DFT results

Crystal  Space group  Theory  Result
Mo₂NpNaO₈  I4̄  r2SCAN shifted to the HSE06 gap  calculated absorption threshold measured from the band-gap energy 0.04 eV; direct optical absorption onset E_onset at 10 μm⁻¹ 1.91 eV; coefficient of direct absorption for 589 nm light 23 per μm; ideal solar conversion efficiency of a 0.5 micron thick PV cell without phonon-assisted absorption 27.1 %
VCaSi₄O₁₀  P4/ncc  HSE06 hybrid DFT  calculated E_g 3.28 eV
C₄H₄Mo₂N₂O₆  Pbca  r2SCAN+rVV10 shifted to the HSE06 gap  calculated absorption threshold measured from the band-gap energy 0.89 eV; direct optical absorption onset E_onset at 10 μm⁻¹ 3.79 eV; coefficient of direct absorption for 589 nm light 0.00 per μm; ideal solar conversion efficiency of a 0.5 micron thick PV cell without phonon-assisted absorption 3.5 %
LaSe₂O₆  C2/c  HSE06 hybrid DFT  maximum magnitude of the atomic-sphere moment μ(O) 0.20 μ_B